Simulation summary

Crystal & Space group & Functional & Result & lab value \\
\hline
zirconium tungstate (ZrW2O8) & C2/c & r²SCAN & mass density 6.875 g cm⁻³; average nearest-neighbor distance 1.849 Å; cell length a 11.94 Å; lattice parameter b 7.483 Å; lattice constant c 7.483 Å; β (conventional cell) 122.0 deg & ZrW2O8 (cubic, P213): density 5210 kg/m³ \\
Ag8Cu2Mn & C2/m & GGA-PBEsol & mass density 10.15 g cm⁻³; average nearest-neighbor distance 2.725 Å; cell length a 14.19 Å; lattice parameter b 3.983 Å; lattice constant c 6.316 Å; β (conventional cell) 106.7 deg & - \\
ordered Mg4Ta1.5Nb0.5O9 & P3 & HSE & mass density 5.763 g cm⁻³; average nearest-neighbor distance 1.961 Å; cell length a 5.152 Å; lattice constant c 14.02 Å; average bond length from Ta to its 6 closest atoms 2.004 Å; average bond length from Nb to its 6 closest atoms 2.003 Å & - \\
Co3Mn2Rh3Ti8 & I4/mmm & GGA-PBEsol & mass density 7.609 g cm⁻³; average nearest-neighbor distance 2.566 Å; cell length a 4.229 Å; lattice constant c 23.88 Å; average bond length from Rh to its 14 closest atoms 2.770 Å; average bond length from Co to its 14 closest atoms 2.770 Å & - \\
AlC3MoNbTa & Pm & r²SCAN & mass density 8.821 g cm⁻³; average nearest-neighbor distance 2.126 Å; cell length a 5.377 Å; lattice parameter b 3.105 Å; lattice constant c 9.924 Å; β (conventional cell) 100.4 deg & - \\
SnV2W6 & Immm & r²SCAN & mass density 15.36 g cm⁻³; average nearest-neighbor distance 2.672 Å; cell length a 3.158 Å; lattice parameter b 9.488 Å; lattice constant c 9.551 Å; average bond length from V to its 2 closest atoms 2.719 Å & - \\
Ag2CdGeSTe3 & Ama2 & r²SCAN & mass density 5.681 g cm⁻³; average nearest-neighbor distance 2.544 Å; cell length a 8.862 Å; lattice parameter b 8.619 Å; lattice constant c 12.48 Å; average bond length from S to its 4 closest atoms 2.524 Å & - \\
AlNi3Pd3Pt & C2/c & r²SCAN & mass density 11.24 g cm⁻³; average nearest-neighbor distance 2.593 Å; cell length a 5.301 Å; lattice parameter b 15.13 Å; lattice constant c 5.292 Å; β (conventional cell) 92.86 deg & - \\